Calculated properties

r2SCAN+U run on ZnCr3(SO4)6 [R3] finished: net magnetic moment μ = 0.24 μB/atom
r²SCAN run on intermetallic NiZnAl4 [P4/mmm] finished: shear modulus = 59 GPa, Young's modulus (Y) = 147 GPa
r2SCAN+rVV10 run on actinium vanadium oxide (AcVO4) [P21/c] finished: volume per atom = 14.7 Å³ per atom
Boltzmann equation in r2SCAN+rVV10 run on Sr2CaAs2 [Ibam] finished: Wigner coherence term as a fraction of the total lattice thermal conductivity at 300 K (r2SCAN, Boltzmann transport) = 11.28 %, maximum-to-minimum directional phonon thermal conductivity ratio at 300 K from vdW-corrected r²SCAN = 1.34, vdW-corrected r2SCAN phonon thermal conductivity κ_ph in the direction of poorest heat conduction at 300 K = 1.35 W/m·K, average frequency-normalised phonon broadening at 300 K from r2SCAN including dispersion interactions = 2.9 %, average κ_L at 300 K (BTE, r2SCAN) = 1.62 W/m·K
r²SCAN run on Zr2GeTe [P63/mmc], (10-10)-oriented surface finished: surface formation energy = 1.14 J/m^2
anisotropic Eliashberg theory in r2SCAN run on intermetallic Rh3Cu [R-3m], spin-orbit: if heavy finished: anisotropic Eliashberg T_c (r2SCAN, with any spin-orbit correction) = 0.6 K
Boltzmann equation in PET-OMat, on a structure that the potential relaxed and DFT didn't, with Li's mass set to 63.5 run on lithium manganese vanadium oxide (LiMnVO4) [Cmcm], temperature: 300, mass of: Li, mass: 63.5 finished: relative coherence contribution to the lattice thermal conductivity at 300 K (BTE, machine-learned potential, mass of one element modified) = 15.00 %, four-phonon scattering fraction for heat-carrying phonons at 300 K (BTE, MLIP, one element's mass changed) = 15.0 %, mean free path above which phonons carry half of the heat at 300 K (Boltzmann transport equation, machine-learned potential, altered mass for one element) = 11.0 nm, κ_lat(300 K) along the a axis from the BTE with MLIP force constants and mass substitution on one element = 2.05 W/m·K, κ_ph,b (300 K, BTE with an ML potential, modified mass for one atomic species) = 2.94 W/m·K, c-axis κ_L at 300 K (MLIP, phonon BTE, one element's mass modified) = 2.91 W/m·K
r²SCAN run on lead aluminum oxide (PbAl4O7) [C2/c] finished: shear modulus = 45 GPa, Young's modulus (Y) = 119 GPa
r²SCAN run on intermetallic Rh2NbGa [Fm-3m] finished: density = 10.22 g/cm³, signed distance to the hull of all other phases (positive above) = 130 meV per atom, cohesive energy = 5.58 eV atom⁻¹, density of states at the Fermi level = 0.88 per eV per atom
r2SCAN+rVV10 run on InSbSe [Pnma], (001) surface finished: E_vac − E_VBM = 5.63 eV
r²SCAN run on InSiO3 [P-31m] finished: κ_L along a at 300 K (BTE, r2SCAN) = 28.91 W/m·K, lattice thermal conductivity along the b axis at 300 K (BTE, r2SCAN) = 28.91 W/m·K, c-axis lattice thermal conductivity at 300 K from the Boltzmann transport equation with r2SCAN = 19.07 W/m·K, r2SCAN BTE mean free path Λ_50 at 50% thermal conductivity accumulation at 300 K = 302.1 nm, directionally averaged lattice thermal conductivity κ_l at 300 K for a monoisotopic composition (Peierls–Boltzmann equation, r2SCAN) = 25.68 W/m·K, fractional four-phonon contribution to the inverse lifetime of heat-carrying phonons at 300 K from Boltzmann transport theory at the r2SCAN level = 3.0 %
r2SCAN+rVV10 run on intermetallic Ba2InPb [Amm2] finished: shear modulus = 16 GPa, Young's modulus (Y) = 41 GPa
G0W0 from r2SCAN run on intermetallic NiCu3 [Pm-3m] finished: G0W0 electron lifetime at 2 eV = 9.0 fs, electron inelastic mean free path λ at 2 eV in the G0W0 approximation = 11.0 nm, electron inelastic mean free path λ at 5 eV in the G0W0 approximation = 2.2 nm, inelastic lifetime τ of 2 eV holes in the G0W0 approximation = 3.7 fs, hole IMFP at 2 eV (G0W0) = 0.61 nm
derived from AMSET without the carriers' screening of phonons (r2SCAN's bands fitted to HSE06's, with spin-orbit coupling), and from the phonons' Boltzmann equation (r2SCAN+rVV10) run on CdInPS [R3m] finished: maximum n-type thermoelectric figure of merit at 900 K (κ_L scaled from 300 K) = 0.126
r²SCAN run on molybdenum silicide (Mo3Si4) [I4/mmm], (103)-oriented surface finished: electron work function = 4.90 eV
r²SCAN run on intermetallic Sc5MgGa3 [P63/mcm], (10-11)-oriented surface finished: surface formation energy = 1.31 J/m^2